{"formula": "BiLa2O6Ti", "sg": "R3, #146", "xc": "RPBE", "calculated widest gap in the density of states around EF [eV]": 1.459, "calculated HOMO-LUMO energy gap ΔEHL [eV]": 0.579}
{"formula": "cubic perovskite rubidium zinc fluoride", "sg": "Pm-3m, #221", "case": "neutral vacant Zn site, 35-atom cell", "xc": "r2SCAN meta-GGA", "net magnetic moment of the simulation cell (spin only) [μB]": 2, "largest on-site spin moment [μB]": 0.117}
{"formula": "SnGeSeTe", "sg": "R3m", "case": "(11-20) surface, 8.5 Å film", "xc": "HSE06@PBE", "calculated bandgap [eV]": 1.16}
{"formula": "GeHfO7Sc2 (010)", "sg": "Cm, #8", "case": "13.2 Å film", "xc": "r2SCAN+rVV10", "E_vac − E_CBM [eV]": 2.51}